First-principles data

crystal; symmetry; case; theory; result
tetragonal Ti₄Mn₂FePd; I4̄m2, No. 119; -; PBEsol; "density 7.282 g/cm³; mean distance to the nearest neighbour 2.556 Å; lattice constant a 5.933 Å; lattice constant c 12.02 Å; mean distance from Mn to its 8 nearest neighbours 2.556 Å; mean distance from Fe to its 8 nearest neighbours 2.585 Å"
(100)-oriented tetragonal Li₂InSbSe₄ surface; I4̄m2, No. 119; d_slab = 8.4 Å; r²SCAN; electron affinity 4.6 eV
(110)-oriented tetragonal Fe₅Co₃PtNi surface; P4mm, No. 99; d_slab = 5.8 Å; HSE06; net magnetic moment 2.2 μB/atom
tetragonal Ti₂PtSi₂; P4/mbm, No. 127; -; r²SCAN; density of states within about 0.2 eV of the Fermi level 0.570 states/eV per atom
Cs4PtO4; C2/m; (010) surface, 6.6 Å film; r²SCAN; "mean distance to the nearest neighbour 2.275 Å; distance between the film's outermost nuclei 5.627 Å; shortest distance between two atoms 1.916 Å"
(010)-oriented monoclinic BeHg₄Te₅ surface; Cm, No. 8; d_slab = 8.9 Å; PBEsol; electron affinity 4.1 eV
tetragonal BaPdInSn₂; I4mm, No. 107; -; r²SCAN+SOC; density of states within about 0.2 eV of the Fermi level 0.357 states/eV per atom
triclinic ordered AuInTe₀.₇₅Se₁.₂₅; P1, No. 1; -; r²SCAN; formation energy -0.4 eV/atom